{"compound": "(111)-oriented silicon in which every top surface atom carries one H atom", "system": "etch step (*Si)Ge(OH)3 + HF(g) → *SiH + GeF(OH)3(g) (HF breaking the last Ge-Si back bond), periodic slab with a lateral area of 1.15 nm²", "method": "rev-vdW-DF2//r2SCAN+rVV10", "remark": "r2SCAN+rVV10 missed its lab check on barriers", "barrier height ΔE‡ above the adsorbed pre-reaction complex [eV]": 1.94, "ΔE‡ measured from the separated reactants [eV]": 1.36, "activation energy of the reverse reaction starting from the adsorbed products [eV]": 1.52}
{"compound": "methylated amorphous SiO2 (a model of SiOCH), with 2.8 Si-CH3 and 1.4 OH per nm², carrying the product of C-H* + RuO4 → C-(RuO4·H)*", "system": "reaction RuO2(OH)(μ-O)* + H2 → RuHO2(μ-O)* + H2O, lateral cell area: 1.45 nm²", "method": "r2SCAN+rVV10", "remark": "not checked against measurements; one patch of a glass that a learned potential made; the slab may have a lower form", "barrier height measured from the adsorbed state [eV]": 1.38, "transition-state energy referenced to the reactants at infinite separation [eV]": 1.30, "net reaction energy with reactants and products at infinite separation [eV]": 0.03}